Relaxed structures from a DFT study of C on Si's site at the C core of the basal 30° Shockley partial in SiC (P63mc)

They can include metastable forms and reference structures, such as a clean host or a free molecule. Learned potentials proposed many of the starting structures, and made any amorphous part.

The defect in the dipole's cell (C449Si447, charge -1, net moment 1 μB), relaxed in r2SCAN:
896
Lattice="19.1785 -20.1684 -0.681 18.2296 20.1684 0.7312 0 0 12.3107" pbc="T T T"
Si 20.815 -2.2 0.131
C 15.377 -0.331 0.074
Si 11.698 0.282 0.079
C 17.27 -17.957 0.191
Si 20.838 -17.333 0.194
C 20.887 -15.442 0.248
C 20.896 -5.354 0.241
Si 19.103 -4.728 0.228
C 19.051 -2.834 0.156
C 24.432 -2.802 0.184
Si 15.475 -2.217 0.187
Si 26.208 -2.139 0.196
C 15.551 -15.434 0.285
Si 19.114 -14.809 0.259
C 19.14 -12.914 0.29
C 24.504 -12.937 0.313
Si 15.584 -12.285 0.324
Si 20.926 -12.291 0.29
C 15.59 -10.401 0.323
C 20.931 -10.399 0.301
Si 17.367 -9.77 0.301
Si 22.714 -9.766 0.322
C 17.359 -7.877 0.283
C 22.706 -7.863 0.316
Si 15.577 -7.255 0.298
Si 20.917 -7.245 0.283
C 15.556 -5.372 0.27
Si 13.773 -4.743 0.31
Si 24.473 -4.698 0.277
C 13.727 -2.856 0.268
C 13.805 -12.902 0.364
C 10.257 -10.387 0.428
C 26.288 -10.41 0.383
Si 12.036 -9.767 0.376
Si 28.07 -9.776 0.449
C 12.032 -7.887 0.357
Si 10.255 -7.271 0.418
Si 26.285 -7.216 0.391
C 10.249 -5.401 0.429
C 26.281 -5.303 0.358
C 28.067 -7.861 0.476
Si 8.478 -4.785 0.509
Si 29.895 -4.702 0.543
Si 10.187 -2.252 0.462
C 10.021 -0.392 0.517
C 31.673 -5.354 0.596
C 8.471 -2.927 0.568
C 29.94 -2.804 0.603
C 3.227 -2.839 0.668
Si 5.011 -2.21 0.654
Si 31.754 -2.193 0.69
C 5.087 -0.319 0.746
C 31.88 -0.298 0.837
Si 3.338 0.315 0.774
C 8.656 0.26 0.753
Si 35.423 0.321 0.838
Si 30.143 0.343 0.91
C 3.426 2.204 0.872
Si 7.052 2.742 0.93
C 8.795 1.927 0.957
C 30.202 2.242 1.025
Si 33.74 2.845 0.961
C 7.097 4.656 0.994
Si 5.309 5.322 0.963
Si 7.113 7.85 1.039
Si 28.48 2.972 1.142
Si 10.69 5.272 1.115
Si 32.017 5.376 1.069
C 10.687 7.196 1.121
C 28.49 4.828 1.163
Si 26.71 5.423 1.24
C 26.708 7.3 1.232
Si 12.469 7.842 1.203
Si 28.487 7.909 1.173
C 12.463 9.747 1.214
Si 24.927 10.405 1.229
C 24.93 12.286 1.226
Si 12.472 12.918 1.247
C 24.998 2.252 1.314
Si 12.512 2.77 1.344
C 12.494 4.673 1.253
C 23.183 4.754 1.321
Si 16.075 5.345 1.323
Si 21.404 5.373 1.341
C 16.053 7.244 1.281
C 21.385 7.266 1.309
Si 17.827 7.875 1.303
Si 23.154 7.9 1.285
C 17.818 9.765 1.292
C 23.15 9.779 1.267
Si 14.247 10.385 1.26
Si 19.597 10.401 1.293
C 14.253 12.287 1.282
C 19.605 12.294 1.301
Si 17.829 12.915 1.309
Si 23.163 12.919 1.272
C 17.854 14.805 1.341
C 23.18 14.803 1.304
Si 16.083 15.437 1.339
Si 21.417 15.438 1.34
Si 25.073 0.352 1.436
C 14.334 2.183 1.416
C 19.705 2.215 1.425
Si 17.914 2.834 1.423
Si 23.223 2.865 1.37
C 17.865 4.725 1.355
C 16.134 17.333 1.401
Si 17.926 17.964 1.418
C 23.343 -0.298 1.524
Si 19.801 0.32 1.53
C 18.004 19.859 1.496
C 18.054 -0.322 1.566
Si 14.438 0.288 1.588
C 19.931 -17.959 1.719
Si 18.168 -17.329 1.738
C 16.39 -2.846 1.726
C 21.73 -2.823 1.692
Si 18.144 -2.21 1.681
Si 23.5 -2.182 1.687
C 12.664 -0.363 1.677
C 18.215 -15.439 1.793
Si 16.446 -14.805 1.823
Si 21.793 -14.816 1.796
C 21.818 -12.917 1.827
Si 18.251 -12.289 1.833
Si 23.608 -12.3 1.849
C 18.259 -10.401 1.838
Si 20.038 -9.768 1.837
C 14.695 -7.882 1.847
C 20.029 -7.872 1.823
Si 18.245 -7.252 1.815
C 18.224 -5.365 1.778
C 23.582 -5.336 1.818
Si 16.437 -4.737 1.79
Si 21.781 -4.719 1.774
C 27.207 -2.723 1.816
Si 12.822 -2.237 1.807
C 16.47 -12.912 1.854
Si 12.923 -12.272 1.914
C 12.927 -10.396 1.906
C 23.61 -10.401 1.867
Si 14.702 -9.769 1.867
Si 25.394 -9.766 1.912
C 25.388 -7.852 1.919
Si 12.914 -7.264 1.884
Si 23.597 -7.233 1.86
C 12.898 -5.385 1.869
Si 27.191 -4.658 1.903
Si 9.365 -9.768 1.976
C 9.363 -7.894 1.963
Si 7.59 -7.272 2.028
Si 28.965 -7.229 2.033
Si 11.118 -4.764 1.958
C 11.079 -2.872 1.988
C 7.596 -5.402 2.055
C 28.976 -5.321 2.05
Si 5.844 -4.737 2.111
Si 7.67 -2.222 2.109
Si 29.052 -2.161 2.144
C 7.855 -0.298 2.096
Si 32.582 -4.725 2.16
C 5.88 -2.841 2.172
C 32.633 -2.827 2.228
Si 2.354 -2.206 2.217
Si 34.433 -2.202 2.267
C 2.426 -0.311 2.292
Si 0.673 0.319 2.316
Si 6.035 0.298 2.269
Si 27.635 0.549 2.347
C 34.521 -0.306 2.365
Si 32.763 0.329 2.402
C 6.114 2.179 2.447
Si 4.342 2.82 2.43
C 29.274 -0.294 2.455
C 32.845 2.219 2.495
C 4.392 4.712 2.487
Si 9.773 2.664 2.6
Si 31.092 2.861 2.566
C 9.783 4.608 2.609
C 31.125 4.75 2.614
Si 8.001 5.288 2.554
C 8.008 7.208 2.582
Si 9.791 7.836 2.649
C 27.62 2.369 2.705
Si 29.37 5.42 2.694
C 29.376 7.297 2.704
C 9.786 9.747 2.677
Si 11.568 10.385 2.744
Si 25.851 2.918 2.824
C 25.827 4.792 2.798
Si 13.392 5.319 2.792
Si 24.054 5.399 2.844
C 13.375 7.224 2.756
C 18.722 7.255 2.848
C 24.043 7.284 2.821
Si 15.153 7.861 2.807
Si 20.494 7.886 2.845
Si 25.817 7.907 2.778
C 15.144 9.756 2.805
C 20.487 9.772 2.83
C 25.815 9.781 2.76
Si 16.925 10.393 2.828
Si 22.264 10.407 2.81
C 11.569 12.295 2.771
C 16.932 12.29 2.843
C 22.27 12.295 2.813
Si 15.153 12.912 2.83
Si 20.498 12.918 2.841
C 11.608 2.117 2.888
C 22.357 2.23 2.928
Si 15.234 2.817 2.942
Si 20.576 2.847 2.949
C 15.191 4.71 2.862
C 20.528 4.736 2.891
Si 18.745 5.36 2.887
C 15.179 14.806 2.862
C 20.52 14.805 2.872
Si 18.753 15.437 2.889
C 18.798 17.331 2.947
C 26.054 -0.248 2.989
Si 22.445 0.335 3.043
C 17.038 2.205 2.971
C 15.406 -0.336 3.122
C 20.7 -0.312 3.088
Si 17.147 0.309 3.082
C 19.05 -2.834 3.234
Si 20.813 -2.199 3.21
C 17.269 -17.957 3.268
Si 20.837 -17.334 3.271
C 20.887 -15.442 3.325
Si 19.114 -14.81 3.336
C 15.565 -5.378 3.346
C 20.896 -5.355 3.32
Si 19.103 -4.729 3.306
C 13.748 -2.872 3.33
C 24.448 -2.789 3.26
Si 15.49 -2.223 3.254
Si 26.236 -2.119 3.28
Si 11.787 0.232 3.272
C 15.552 -15.434 3.362
C 13.805 -12.903 3.442
C 19.14 -12.914 3.367
C 24.499 -12.927 3.391
Si 15.584 -12.287 3.401
Si 20.925 -12.291 3.368
C 15.592 -10.404 3.399
C 20.931 -10.399 3.379
Si 17.369 -9.772 3.378
Si 22.714 -9.767 3.4
C 12.032 -7.893 3.435
C 17.363 -7.88 3.36
C 22.705 -7.865 3.394
Si 15.582 -7.26 3.376
Si 20.917 -7.245 3.361
C 26.283 -5.302 3.434
Si 13.783 -4.758 3.384
Si 24.479 -4.692 3.354
C 10.256 -10.388 3.506
C 26.288 -10.409 3.46
Si 12.036 -9.772 3.453
Si 28.071 -9.775 3.526
Si 10.25 -7.285 3.49
Si 26.285 -7.216 3.467
C 10.244 -5.42 3.501
C 28.067 -7.86 3.553
Si 8.475 -4.778 3.587
Si 29.894 -4.703 3.626
C 8.469 -2.9 3.646
Si 10.234 -2.32 3.608
C 31.673 -5.354 3.675
C 3.222 -2.841 3.741
C 29.936 -2.806 3.694
Si 5.005 -2.216 3.725
Si 31.75 -2.189 3.775
C 5.092 -0.324 3.791
Si 3.337 0.312 3.834
Si 8.605 0.263 3.818
C 31.861 -0.294 3.933
Si 35.425 0.321 3.915
C 3.425 2.202 3.948
Si 30.103 0.351 4.005
Si 7.037 2.795 4.021
Si 33.74 2.846 4.038
Si 5.301 5.338 4.042
C 8.812 2.133 4.087
C 30.205 2.24 4.109
C 7.081 4.689 4.074
Si 32.018 5.376 4.146
Si 7.112 7.851 4.115
C 10.222 -0.511 4.159
Si 28.474 2.928 4.229
C 28.486 4.803 4.245
Si 10.695 5.272 4.187
C 10.688 7.196 4.194
C 12.502 4.679 4.321
Si 26.712 5.417 4.319
C 26.709 7.296 4.31
Si 12.471 7.843 4.278
Si 28.486 7.909 4.251
C 12.463 9.747 4.291
C 23.15 9.779 4.344
Si 14.248 10.385 4.338
Si 24.927 10.404 4.308
C 24.929 12.284 4.305
Si 12.472 12.918 4.325
Si 23.161 12.916 4.348
C 24.998 2.261 4.389
Si 12.535 2.782 4.415
Si 23.223 2.866 4.446
C 17.865 4.725 4.433
C 23.182 4.754 4.399
Si 16.075 5.345 4.4
Si 21.403 5.374 4.418
C 16.052 7.243 4.358
C 21.384 7.266 4.386
Si 17.827 7.875 4.38
Si 23.153 7.899 4.362
C 17.819 9.765 4.369
Si 19.597 10.4 4.37
C 14.253 12.288 4.359
C 19.605 12.294 4.379
Si 17.829 12.915 4.387
C 17.854 14.805 4.418
C 23.176 14.798 4.378
Si 16.083 15.437 4.417
Si 21.414 15.436 4.416
Si 25.112 0.369 4.497
C 14.36 2.187 4.488
C 19.706 2.215 4.503
Si 17.915 2.834 4.5
C 16.134 17.333 4.478
Si 17.925 17.964 4.496
C 18.049 -0.32 4.647
C 23.362 -0.289 4.585
Si 19.798 0.32 4.609
C 18.004 19.859 4.573
C 12.851 -0.373 4.732
Si 14.538 0.292 4.651
C 19.931 -17.959 4.797
Si 18.168 -17.33 4.816
C 16.389 -2.845 4.805
C 21.733 -2.82 4.768
Si 18.144 -2.209 4.76
Si 23.504 -2.175 4.76
C 18.214 -15.44 4.87
Si 16.446 -14.805 4.901
Si 21.79 -14.813 4.875
C 16.469 -12.912 4.932
C 21.816 -12.914 4.905
Si 18.251 -12.29 4.912
Si 23.607 -12.297 4.928
C 18.259 -10.402 4.917
C 23.61 -10.398 4.946
Si 14.707 -9.776 4.945
Si 20.038 -9.768 4.915
C 14.706 -7.895 4.924
C 20.03 -7.873 4.901
Si 18.246 -7.252 4.893
Si 23.598 -7.233 4.936
C 12.929 -5.422 4.944
C 18.224 -5.365 4.857
C 23.582 -5.336 4.893
Si 16.438 -4.737 4.869
Si 21.782 -4.717 4.851
C 27.198 -2.733 4.897
Si 12.875 -2.265 4.877
Si 12.924 -12.273 4.991
C 12.928 -10.397 4.985
Si 25.394 -9.765 4.99
C 9.363 -7.894 5.044
C 25.388 -7.851 4.996
Si 12.929 -7.285 4.962
Si 11.153 -4.838 5.023
Si 27.188 -4.661 4.981
C 11.169 -3.012 5.028
Si 9.364 -9.769 5.055
Si 7.59 -7.27 5.105
Si 28.965 -7.231 5.111
C 7.592 -5.397 5.131
C 28.973 -5.325 5.129
Si 5.832 -4.749 5.189
Si 32.584 -4.726 5.237
C 5.845 -2.865 5.25
Si 7.607 -2.243 5.207
Si 29.023 -2.15 5.223
C 32.638 -2.83 5.304
Si 2.356 -2.207 5.296
Si 34.437 -2.202 5.344
C 7.622 -0.355 5.289
C 2.434 -0.312 5.367
C 34.53 -0.307 5.441
Si 0.676 0.318 5.392
Si 5.935 0.302 5.372
C 29.162 -0.264 5.516
Si 32.776 0.33 5.471
C 6.1 2.187 5.524
Si 4.335 2.829 5.51
C 32.849 2.22 5.573
Si 31.097 2.864 5.64
C 4.387 4.72 5.564
Si 8.004 5.301 5.634
Si 9.799 2.725 5.685
C 9.796 4.644 5.699
C 31.126 4.752 5.691
C 8.008 7.216 5.661
Si 9.793 7.838 5.726
C 27.591 2.372 5.778
Si 29.371 5.422 5.764
C 13.374 7.227 5.833
C 29.376 7.298 5.779
C 9.788 9.748 5.754
C 25.815 9.78 5.838
Si 11.569 10.386 5.821
C 11.57 12.296 5.849
C 10.25 -0.519 5.911
C 11.643 2.151 5.947
Si 25.837 2.929 5.899
C 15.191 4.712 5.941
C 25.821 4.799 5.877
Si 13.392 5.322 5.871
Si 24.05 5.402 5.922
C 18.721 7.255 5.926
C 24.041 7.286 5.899
Si 15.153 7.862 5.885
Si 20.493 7.885 5.923
Si 25.817 7.907 5.855
C 15.144 9.756 5.883
C 20.487 9.772 5.908
Si 16.926 10.393 5.906
Si 22.264 10.406 5.888
C 16.933 12.29 5.921
C 22.27 12.295 5.891
Si 15.154 12.912 5.908
Si 20.498 12.918 5.919
C 15.18 14.805 5.94
C 25.947 -0.286 6.046
C 22.36 2.23 6.006
Si 15.238 2.821 6.022
Si 20.577 2.847 6.028
C 20.528 4.736 5.969
Si 18.744 5.359 5.965
C 20.519 14.804 5.95
Si 18.753 15.437 5.967
C 18.798 17.331 6.025
Si 22.455 0.335 6.113
Si 27.59 0.553 6.141
C 17.041 2.206 6.051
C 15.417 -0.331 6.224
C 20.705 -0.311 6.165
Si 11.881 0.258 6.187
Si 17.153 0.311 6.176
C 17.27 -17.957 6.347
Si 20.835 -17.332 6.35
C 19.05 -2.833 6.314
C 24.431 -2.801 6.339
Si 15.496 -2.219 6.341
Si 20.814 -2.199 6.288
C 15.552 -15.434 6.441
C 20.885 -15.441 6.403
Si 19.113 -14.809 6.415
C 19.139 -12.913 6.446
Si 20.925 -12.29 6.446
C 17.363 -7.88 6.439
Si 20.917 -7.245 6.439
C 15.567 -5.377 6.425
C 20.896 -5.354 6.397
Si 19.103 -4.728 6.384
Si 24.472 -4.698 6.433
C 13.755 -2.869 6.421
Si 26.208 -2.139 6.351
C 13.805 -12.903 6.52
C 24.501 -12.928 6.468
Si 15.584 -12.287 6.48
C 15.592 -10.405 6.48
C 20.931 -10.398 6.457
C 26.288 -10.407 6.538
Si 12.036 -9.772 6.532
Si 17.369 -9.772 6.457
Si 22.714 -9.765 6.478
C 12.034 -7.893 6.513
C 22.706 -7.862 6.472
Si 15.583 -7.26 6.454
Si 26.285 -7.216 6.546
C 26.28 -5.303 6.513
Si 13.785 -4.757 6.465
Si 10.261 -2.321 6.507
C 10.256 -10.388 6.586
Si 28.072 -9.776 6.605
C 28.067 -7.861 6.631
Si 10.252 -7.284 6.574
C 10.249 -5.422 6.578
Si 8.483 -4.773 6.66
Si 29.896 -4.702 6.698
C 8.488 -2.896 6.704
C 31.674 -5.353 6.752
C 3.217 -2.844 6.823
C 29.94 -2.804 6.759
Si 4.996 -2.216 6.81
Si 31.755 -2.193 6.845
Si 8.674 0.232 6.787
C 5.055 -0.323 6.899
Si 3.321 0.315 6.929
C 31.881 -0.298 6.992
Si 35.426 0.32 6.995
C 3.421 2.206 7.027
Si 30.143 0.343 7.065
C 8.847 2.109 7.145
Si 7.052 2.78 7.093
Si 33.74 2.845 7.117
C 7.089 4.682 7.149
Si 5.305 5.334 7.118
C 30.202 2.242 7.181
Si 32.017 5.375 7.225
Si 7.112 7.854 7.194
Si 28.48 2.972 7.297
C 28.49 4.828 7.319
Si 10.698 5.29 7.274
C 10.69 7.208 7.276
Si 28.487 7.908 7.329
C 12.502 4.689 7.403
Si 26.71 5.422 7.396
C 16.051 7.244 7.437
C 26.708 7.299 7.388
Si 12.472 7.847 7.358
Si 23.154 7.9 7.44
C 12.465 9.75 7.369
C 17.818 9.765 7.447
C 23.15 9.78 7.423
Si 14.248 10.386 7.416
Si 19.597 10.4 7.448
Si 24.928 10.405 7.386
C 14.254 12.288 7.437
C 24.931 12.286 7.383
Si 12.473 12.919 7.403
Si 23.161 12.914 7.429
C 24.998 2.252 7.47
Si 12.533 2.792 7.495
Si 23.222 2.865 7.526
C 17.864 4.725 7.512
C 23.182 4.754 7.477
Si 16.073 5.346 7.48
Si 21.403 5.373 7.497
C 21.384 7.266 7.464
Si 17.827 7.875 7.458
C 19.605 12.294 7.457
Si 17.829 12.915 7.465
C 17.855 14.805 7.497
C 23.175 14.794 7.46
Si 16.083 15.437 7.495
Si 21.413 15.434 7.496
Si 25.072 0.352 7.592
C 14.352 2.192 7.566
C 19.705 2.216 7.582
Si 17.914 2.835 7.581
C 16.135 17.333 7.557
Si 17.927 17.964 7.575
C 18.052 -0.32 7.733
C 23.342 -0.298 7.681
Si 14.477 0.296 7.73
Si 19.801 0.32 7.691
C 18.009 19.859 7.654
C 21.729 -2.823 7.849
Si 18.144 -2.208 7.842
Si 23.499 -2.182 7.843
C 12.734 -0.349 7.792
C 19.932 -17.959 7.876
Si 18.169 -17.33 7.895
C 18.215 -15.44 7.949
C 18.223 -5.364 7.936
Si 16.436 -4.735 7.949
Si 21.781 -4.718 7.93
C 16.388 -2.843 7.89
Si 12.837 -2.234 7.947
Si 16.446 -14.805 7.98
Si 21.792 -14.815 7.952
C 16.47 -12.912 8.011
C 21.817 -12.916 7.983
Si 18.251 -12.289 7.99
Si 23.607 -12.297 8.005
C 18.259 -10.401 7.995
C 23.609 -10.399 8.023
Si 14.703 -9.77 8.023
Si 20.038 -9.768 7.993
C 14.698 -7.884 8.002
C 20.029 -7.872 7.98
Si 12.918 -7.265 8.039
Si 18.245 -7.251 7.972
Si 23.597 -7.233 8.016
C 12.906 -5.39 8.022
C 23.581 -5.336 7.974
C 27.207 -2.723 7.971
Si 12.923 -12.272 8.07
C 12.927 -10.395 8.064
Si 9.365 -9.765 8.135
Si 25.394 -9.765 8.068
C 9.364 -7.889 8.125
C 25.388 -7.851 8.074
Si 11.129 -4.767 8.091
Si 27.191 -4.658 8.058
C 11.103 -2.889 8.078
Si 7.592 -7.264 8.183
Si 28.966 -7.229 8.188
C 7.6 -5.39 8.209
C 28.976 -5.322 8.206
Si 5.84 -4.742 8.265
Si 32.582 -4.725 8.315
C 5.868 -2.856 8.322
Si 7.65 -2.234 8.286
Si 29.052 -2.161 8.299
C 32.633 -2.827 8.383
Si 2.358 -2.206 8.377
Si 34.434 -2.202 8.423
C 7.737 -0.353 8.368
Si 6.001 0.294 8.433
C 2.435 -0.312 8.461
C 34.523 -0.307 8.522
Si 0.678 0.318 8.478
Si 27.635 0.549 8.502
C 29.274 -0.294 8.61
Si 32.764 0.328 8.558
C 6.114 2.182 8.597
Si 4.344 2.823 8.583
C 4.39 4.716 8.641
C 32.845 2.219 8.651
Si 31.093 2.861 8.721
Si 8.003 5.301 8.712
C 8.007 7.217 8.738
Si 9.794 2.713 8.763
C 9.792 4.641 8.775
C 31.125 4.75 8.77
Si 29.37 5.42 8.85
Si 9.792 7.838 8.808
C 9.787 9.748 8.834
C 27.62 2.369 8.86
C 13.373 7.228 8.914
C 29.376 7.297 8.86
Si 25.818 7.908 8.933
C 25.816 9.782 8.916
Si 11.569 10.386 8.899
C 11.57 12.296 8.926
C 11.632 2.163 9.025
Si 25.851 2.919 8.98
C 15.188 4.712 9.021
C 20.527 4.737 9.048
C 25.827 4.792 8.953
Si 13.389 5.324 8.953
Si 18.743 5.36 9.044
Si 24.054 5.399 9
C 18.721 7.255 9.004
C 24.043 7.284 8.977
Si 15.152 7.862 8.964
Si 20.493 7.886 9.001
C 15.144 9.757 8.961
C 20.487 9.772 8.986
Si 16.925 10.393 8.984
Si 22.263 10.407 8.967
C 16.933 12.29 8.998
C 22.27 12.295 8.971
Si 15.153 12.913 8.986
Si 20.498 12.918 8.998
C 15.179 14.806 9.018
C 20.52 14.804 9.03
Si 18.753 15.437 9.046
C 26.054 -0.248 9.145
C 17.034 2.206 9.13
C 22.356 2.23 9.085
Si 15.231 2.819 9.103
Si 20.574 2.847 9.107
C 18.8 17.331 9.105
C 20.698 -0.312 9.247
Si 22.444 0.335 9.201
C 15.379 -0.329 9.298
Si 11.799 0.272 9.311
Si 17.131 0.31 9.251
C 17.27 -17.957 9.424
Si 20.84 -17.335 9.426
C 19.048 -2.833 9.394
C 24.448 -2.789 9.416
Si 15.475 -2.216 9.418
Si 20.811 -2.199 9.367
Si 26.236 -2.119 9.435
C 15.552 -15.434 9.518
C 20.888 -15.443 9.481
Si 19.115 -14.81 9.492
C 19.14 -12.914 9.524
C 24.499 -12.927 9.545
Si 20.926 -12.291 9.524
C 20.931 -10.399 9.535
Si 17.367 -9.769 9.535
C 17.359 -7.877 9.516
Si 15.578 -7.254 9.531
Si 20.917 -7.245 9.517
C 15.557 -5.37 9.503
C 20.895 -5.354 9.476
Si 13.772 -4.742 9.543
Si 19.101 -4.728 9.463
Si 24.479 -4.692 9.51
C 13.725 -2.852 9.497
C 13.806 -12.902 9.598
Si 15.584 -12.285 9.557
C 15.591 -10.401 9.557
C 26.288 -10.409 9.616
Si 12.035 -9.765 9.609
Si 22.714 -9.767 9.556
C 12.032 -7.884 9.591
C 22.705 -7.864 9.55
Si 10.255 -7.262 9.649
Si 26.285 -7.216 9.623
C 26.283 -5.302 9.589
C 10.231 -0.471 9.607
C 10.257 -10.385 9.663
Si 28.071 -9.775 9.682
C 28.067 -7.86 9.708
C 10.253 -5.388 9.656
Si 8.481 -4.758 9.746
Si 10.235 -2.258 9.662
C 31.673 -5.354 9.83
Si 29.894 -4.703 9.781
C 8.477 -2.885 9.807
C 29.936 -2.806 9.849
C 3.231 -2.838 9.901
Si 5.02 -2.214 9.886
Si 31.749 -2.189 9.93
C 5.124 -0.323 9.982
Si 3.357 0.312 10.009
Si 8.675 0.264 9.996
C 31.861 -0.294 10.088
Si 35.426 0.321 10.071
C 3.43 2.202 10.103
Si 30.103 0.351 10.16
C 8.822 2.14 10.227
Si 7.045 2.791 10.17
Si 33.74 2.846 10.194
C 7.081 4.689 10.226
Si 5.302 5.337 10.195
C 30.205 2.24 10.265
Si 32.018 5.376 10.302
Si 7.112 7.852 10.272
Si 28.474 2.928 10.384
C 28.486 4.804 10.4
Si 10.689 5.272 10.357
C 10.685 7.197 10.358
Si 12.469 7.842 10.438
Si 28.487 7.911 10.407
C 12.463 9.747 10.448
C 24.998 2.262 10.544
C 12.497 4.686 10.485
Si 26.712 5.418 10.474
C 16.051 7.243 10.515
C 21.384 7.266 10.542
C 26.709 7.297 10.465
Si 17.826 7.875 10.536
Si 23.154 7.9 10.517
C 17.818 9.765 10.525
C 23.151 9.78 10.5
Si 14.247 10.385 10.494
Si 19.597 10.4 10.526
Si 24.928 10.407 10.462
C 14.253 12.288 10.515
C 19.605 12.294 10.535
C 24.931 12.287 10.459
Si 12.472 12.918 10.481
Si 17.829 12.915 10.543
Si 23.163 12.918 10.506
C 23.18 14.801 10.538
C 14.344 2.192 10.649
Si 12.523 2.788 10.572
Si 23.223 2.867 10.601
C 17.863 4.725 10.59
C 23.182 4.755 10.554
Si 16.072 5.345 10.558
Si 21.404 5.374 10.574
C 17.855 14.805 10.575
Si 16.084 15.437 10.573
Si 21.418 15.438 10.573
C 16.135 17.333 10.634
C 23.363 -0.289 10.741
Si 25.112 0.369 10.652
C 19.702 2.215 10.661
Si 17.91 2.834 10.659
Si 17.927 17.964 10.653
C 18.006 19.859 10.732
C 18.037 -0.32 10.808
Si 14.464 0.296 10.829
Si 19.791 0.319 10.768
C 21.734 -2.821 10.924
Si 18.136 -2.208 10.918
Si 23.505 -2.175 10.915
C 12.731 -0.34 10.911
C 19.934 -17.96 10.953
Si 18.169 -17.33 10.972
C 18.215 -15.44 11.026
Si 21.793 -14.815 11.03
Si 18.243 -7.25 11.049
C 18.219 -5.363 11.013
C 23.583 -5.337 11.048
Si 16.431 -4.733 11.026
Si 21.783 -4.717 11.006
C 16.378 -2.841 10.965
Si 12.826 -2.22 11.042
Si 16.446 -14.805 11.057
C 16.47 -12.912 11.088
C 21.818 -12.916 11.061
Si 12.923 -12.27 11.146
Si 18.251 -12.289 11.067
Si 23.608 -12.301 11.084
C 12.927 -10.393 11.14
C 18.258 -10.401 11.072
C 23.61 -10.401 11.102
Si 14.702 -9.768 11.1
Si 20.037 -9.768 11.071
Si 25.394 -9.766 11.146
C 14.696 -7.882 11.08
C 20.028 -7.872 11.057
Si 12.917 -7.261 11.117
Si 23.598 -7.233 11.091
C 12.904 -5.386 11.102
Si 27.189 -4.661 11.137
C 27.198 -2.733 11.052
Si 9.367 -9.762 11.21
C 9.367 -7.883 11.198
C 25.388 -7.851 11.152
Si 11.128 -4.758 11.189
C 11.097 -2.889 11.209
Si 7.591 -7.267 11.259
Si 28.965 -7.231 11.266
C 7.597 -5.397 11.285
C 28.973 -5.325 11.284
Si 5.845 -4.736 11.345
Si 32.584 -4.726 11.392
C 5.875 -2.843 11.409
Si 7.656 -2.209 11.394
Si 29.023 -2.15 11.378
C 32.638 -2.83 11.459
Si 2.362 -2.205 11.453
Si 34.436 -2.202 11.499
C 2.441 -0.311 11.53
C 7.791 -0.291 11.615
C 34.529 -0.307 11.596
Si 0.68 0.318 11.55
Si 6.02 0.306 11.559
Si 32.775 0.33 11.626
C 29.162 -0.264 11.671
C 6.105 2.187 11.674
C 32.848 2.22 11.728
Si 4.34 2.824 11.662
C 4.39 4.715 11.719
Si 9.764 2.674 11.841
Si 31.097 2.864 11.795
C 31.126 4.752 11.847
Si 8 5.292 11.791
C 8.006 7.211 11.817
C 27.591 2.372 11.933
C 9.778 4.614 11.867
Si 29.371 5.423 11.919
C 29.377 7.299 11.934
Si 9.79 7.836 11.885
C 9.786 9.747 11.911
C 25.822 4.799 12.032
Si 13.388 5.318 12.032
C 13.373 7.224 11.993
Si 15.152 7.861 12.042
Si 25.818 7.909 12.01
C 15.143 9.756 12.038
C 25.817 9.784 11.993
Si 11.568 10.385 11.977
Si 22.264 10.408 12.044
C 11.569 12.295 12.004
C 22.271 12.297 12.047
C 11.605 2.16 12.103
Si 25.837 2.929 12.054
C 15.187 4.71 12.1
C 20.528 4.736 12.124
Si 18.745 5.36 12.12
Si 24.051 5.403 12.077
C 18.722 7.255 12.081
C 24.043 7.287 12.054
Si 20.494 7.886 12.078
C 20.487 9.772 12.063
Si 16.925 10.392 12.062
C 16.932 12.29 12.076
Si 15.153 12.912 12.063
Si 20.499 12.919 12.074
C 15.18 14.805 12.095
C 20.521 14.806 12.106
Si 18.754 15.438 12.123
C 25.948 -0.286 12.201
C 17.031 2.205 12.209
C 22.36 2.23 12.161
Si 15.226 2.817 12.181
Si 20.577 2.847 12.183
C 18.802 17.332 12.181
C 20.706 -0.312 12.318
Si 17.129 0.31 12.333
Si 22.455 0.335 12.267
Si 27.59 0.553 12.296
